formula, symmetry, case, functional, remark, result
La5KSe8, "I-4, No. 82", neutral La vacancy defect, r2SCAN+rVV10, -, change of the net moment by a vacancy 1 μB
ScCuZn, Amm2, (110) surface, r2SCAN, -, surface energy 1.53 J/m²
AgSrTeF, "P4/nmm, No. 129", -, r2SCAN+rVV10, -, net moment 0.00 μB per atom
iridium disulphide, "Pnma, No. 62", -, r2SCAN, -, shear modulus 82 GPa; Young's modulus 205 GPa
ScPt2Cu, P4/mmm, neutral Sc vacancy, r2SCAN, -, change of the net moment by a vacancy 0.00 μB
olivine FeMgSiO4, -, -, "r2SCAN+U (on a learned potential's structures, which DFT didn't relax again where its forces were small, with any size correction from that potential's own relaxations)", -, migration barrier for interstitial Cu along the easiest path 0.811 eV
LiCl, P63mc, (10-10) surface, band alignment in G0W0 (on r2SCAN's bands), -, ionisation energy by G0W0 10.17 eV; electron affinity by G0W0 at the most stable face 0.75 eV
Zn2Au2Ba (100) surface, "P4/nmm, No. 129", -, r2SCAN+rVV10, -, work function 3.44 eV
BeIn2Te4, I-4, -, r2SCAN+rVV10, -, bulk modulus 34 GPa
ordered AgGa0.5Al0.5S2, "I-4, No. 82", -, G₀W₀@r2SCAN (with r2SCAN's spin-orbit coupling added), -, calculated least direct gap by G0W0 with spin-orbit coupling 2.90 eV; calculated excess of the least direct gap over the band gap by G0W0 with spin-orbit coupling 0.00 eV
Ti5PtBa6O18, "P3m1, No. 156", -, HSE06, -, calculated band gap 3.48 eV
Ti3N2 (11-23) surface, "R-3c, No. 167", -, r2SCAN, "on (11−23), O next to Ti, H to N", energy of H2O's fragments side by side in r2SCAN -2.77 eV
GaNi12Ti3, "P-6m2, No. 187", -, r2SCAN, -, energy of formation -0.41 eV per atom
Ag8Hg16In7NbSe32, P1, (110) surface, r2SCAN+rVV10, perhaps lowered by a distortion, surface energy 0.42 J/m²
Pb3O4, P42/mbc, interstitial H, "the study of a defect (r2SCAN, against HSE06's band edges)", -, "defect's formation energy in mid-gap, under the growth that favours it 0.50 eV"
Co3FeNb2 (11-22) surface, "P63/mmc, No. 194", -, r2SCAN, -, surface energy 2.60 J/m²
Pt2Ca3, "R-3, No. 148", -, r2SCAN, -, bulk modulus 52 GPa
YZrBi, I4/mmm, -, r2SCAN+rVV10, -, density 8.20 g/cm³; energy above competing phases 53 meV/atom; cohesive energy 5.00 eV/atom; states at Fermi level 0.80 per eV per atom
SnZrSrBaO6, "F-43m, No. 216", -, HSE06, -, calculated least direct gap 6.01 eV
Ga3AlO6, P-1, -, r2SCAN+rVV10, -, net moment 0.00 μB per atom
SmTaO4, C2/c, -, r2SCAN, -, static permittivity 19.1
CuZr4Si, "P4/mcc, No. 124", -, r2SCAN, the magnetic order is undecided, largest atomic moment 0.07 μB; magnetisation 0.07 T; size of the spin polarisation at Fermi level 17 %; lead of parallel spins over the best other order 1 meV per magnetic atom
Ge3AsP2, C2/m, -, r2SCAN+rVV10, -, exfoliation energy 18.5 meV/Å²; exfoliation energy without the dispersion term 3.71 meV/Å²
NaScTiO4, Pnma, -, r2SCAN+rVV10, -, calculated band gap 2.94 eV
ordered BeSnAs1.5P0.5, "C2, No. 5", -, r2SCAN, -, electronic permittivity by r2SCAN 11.05
ThK4O4, "C2/m, No. 12", -, HSE06, -, calculated band gap 2.67 eV
AgMgCa (210) surface, "Pnma, No. 62", -, r2SCAN+rVV10, -, work function 3.38 eV
Sc4Sr3O9, "R3, No. 146", -, HSE06, -, calculated least direct gap 5.11 eV; calculated band gap with spin-orbit coupling 5.07 eV
Cd5OS4, "I-4m2, No. 119", -, DD-r2SCANH with spin-orbit coupling, -, excess of the least direct gap over the band gap by DD-r2SCANH 0.00 eV
Y2Ge3, Immm, -, r2SCAN, -, volume 21.8 Å³ per atom
Ni9ScU2, "R3m, No. 160", -, r2SCAN, -, largest atomic moment 1.57 μB; magnetisation 0.00 T; size of the spin polarisation at Fermi level 0.00 %
BeZn2O3, "Cmc21, No. 36", -, G₀W₀@r2SCAN (with r2SCAN's spin-orbit coupling added), -, calculated least direct gap by G0W0 with spin-orbit coupling 4.67 eV; calculated excess of the least direct gap over the band gap by G0W0 with spin-orbit coupling 0.00 eV